compound & space group & functional & formation enthalpy [eV/atom] \\
\hline
rhombohedral Ge₇STe₆ & R3̄m, no. 166 & r2SCAN meta-GGA & -0.01 \\